Calculated properties

decomposition of surface-bound NH3 to surface-bound NH2 and H on Mo(110) with 12.5 coadsorbed CO per nm², surface cell area 1.12 nm² / harmonic transition-state theory on rev-vdW-DF2 (remark: this method missed its lab check on clean surfaces' barriers) / log10 of the backward rate constant in s⁻¹ (300 °C, per site at unit coverages) 2.9
reaction Ir(EtCp)* → Ir(cyclo[C(CH2CH2)CHCHCHCH])* + H* on Ir(100) / harmonic transition-state theory on r2SCAN+rVV10//rev-vdW-DF2 (remark: the same calculation in rev-vdW-DF2 missed its lab check on barriers; an adsorbate's ring lies on the surface, and has nearly left its metal) / log10 of the backward rate constant in s⁻¹ (300 °C, per site at unit coverages) 2.7
CH3CH2OH* → CH2CH2OH* + H* on acac-precovered Rh(111) (1.9 acac/nm²), 1.57 nm² cell, acac: acetylacetonate / harmonic transition-state theory on RPBE//rev-vdW-DF2 / log10 of the backward rate constant in s⁻¹ (300 °C, per site at unit coverages) 6.6
reaction Al(CH3CH(CH2)CH3)3* + ZrF4* → Al(CH3CH(CH2)CH3)3F* + ZrF3* on Al-terminated D023-ZrAl3(110) / harmonic transition-state theory on RPBE//rev-vdW-DF2 (remark: the path may rise further; only an estimate, as no saddle converged; a reactant or product has no intact minimum) / log10 of the backward rate constant in s⁻¹ (300 °C, per site at unit coverages) 3.6
reaction Ru(C2H5)Cp(CO)2* → Ru(CH3CH)Cp(CO)2* + H* on Ru(10-11) / harmonic transition-state theory on r2SCAN+rVV10//rev-vdW-DF2 (remark: the same calculation in rev-vdW-DF2 missed its lab check on barriers; an adsorbate's ring lies on the surface, and has nearly left its metal; the barrier may be far too high, as the path may not begin at the reactant's lowest pose) / log10 of the backward rate constant in s⁻¹ (300 °C, per site at unit coverages) -3.9
Si3H8_ads + I_ads → SiH3SiH2SiH2_ads + HI_ads on the Si termination of hexagonal MoSi2(10-11) / harmonic transition-state theory on optB88-vdW//rev-vdW-DF2 (remark: the same calculation in rev-vdW-DF2 missed its lab check on barriers; a bond is so stretched that an adsorbate may be little more than its pieces; the surface itself rearranges; the barrier may be too low, as DFT didn't follow the whole path) / log10 of the backward rate constant in s⁻¹ (300 °C, per site at unit coverages) 6.6
the reaction C2* → 2 C* on Al/Co-terminated CoAl(110) precovered with 14.3 Al per nm², 0.91 nm² cell / harmonic transition-state theory on optB88-vdW//rev-vdW-DF2 (remark: the same calculation in rev-vdW-DF2 missed its lab check on clean surfaces' barriers; the surface itself rearranges; the barrier may be too high, as the path starts above the reactants' lowest state) / log10 of the backward rate constant in s⁻¹ (300 °C, per site at unit coverages) -3.2
the reaction Al(C2H5)3I* → Al(C2H5)2I* + C2H5* on Al/Cu-terminated θ-CuAl2(101) / harmonic transition-state theory on r2SCAN+rVV10//rev-vdW-DF2 (remark: the same calculation in rev-vdW-DF2 missed its lab check on barriers; a bond is so stretched that an adsorbate may be little more than its pieces; the surface itself rearranges; the barrier may be too low, as DFT didn't follow the whole path) / log10 of the backward rate constant in s⁻¹ (300 °C, per site at unit coverages) -3.3
SiH3Cl* → SiH2Cl* + H* step on NiSi(111) with Ni/Si termination and a dmap precoverage of 1.9 nm⁻², 1.54 nm² cell, dmap: 1-dimethylamino-2-propoxide / harmonic transition-state theory on optB88-vdW//rev-vdW-DF2 (remark: the same calculation in rev-vdW-DF2 missed its lab check on clean surfaces' barriers; the layer rearranges into a lower form than its reference; the layer has a lower arrangement that the search missed) / log10 of the backward rate constant in s⁻¹ (300 °C, per site at unit coverages) 3.2
the reaction HCl* → Cl* + H* on Ru/Si-terminated CsCl-type RuSi(110) precovered with 3.1 Cl per nm², 0.97 nm² cell / harmonic transition-state theory on rev-vdW-DF2 (remark: this method missed its lab check on clean surfaces' barriers) / log10 of the backward rate constant in s⁻¹ (300 °C, per site at unit coverages) 4.7
the reaction Al(CH3)3* → Al(CH3)2* + CH3* on Al/Sc-terminated Al3Sc(111) precovered with 4.3 N(CH3)2 per nm², 1.16 nm² cell / harmonic transition-state theory on r2SCAN+rVV10//rev-vdW-DF2 (remark: the same calculation in rev-vdW-DF2 missed its lab check on clean surfaces' barriers; the saddle has no imaginary mode on a rigid slab; the layer rearranges into a higher form than its reference, and a lower one may exist; the barrier may be too low, as DFT didn't follow the whole path) / log10 of the backward rate constant in s⁻¹ (300 °C, per site at unit coverages) 1.2 / log10 of the reaction probability per collision from the gas (300 °C, if the layer doesn't block it) -10.0
the reaction TiCpCl3* + SiH3* → TiCpCl2* + SiH3Cl* on Si-terminated C49-TiSi2(021) (axes a < c < b) / harmonic transition-state theory on optB88-vdW//rev-vdW-DF2 (remark: the same calculation in rev-vdW-DF2 missed its lab check on barriers; the surface itself rearranges; only an estimate, as no saddle converged) / log10 of the backward rate constant in s⁻¹ (300 °C, per site at unit coverages) -2.2